DFT results

Crystal & Case & Theory & Nitrogen–nitrogen distance in the transition structure (bond being broken) [Å] & Rigid-slab imaginary frequency at the first-order saddle point, given as a positive number [cm-1] & q_ads(TS), net Bader charge [e] & ZPE difference between transition state and initial state [eV] \\
\hline
reaction (CH3)2NNH2* → N(CH3)2* + NH2* on Mo(110) precovered with 1.1 PhMe per nm² & slab cell with a surface area of 1.75 nm² & rev-vdW-DF2 & 1.81 & 527 & -0.26 & -0.10 \\